First-principles data

Crystal & Space group & Case & Method & Result \\
\hline
Pd$_{3}$PtNi$_{6}$ & Pm & - & EAM (force field) & atomic volume 13 Å³/atom \\
TiMo$_{6}$Al & Pm$\bar{3}$ & point defect Ge$_\text{Al}$, 1/4 substitution & r2SCAN & lattice parameter a 4.988 Å; ⟨d⟩ from the doped site to its 12 NNs 2.784 Å; change in average atomic volume -0.061 % \\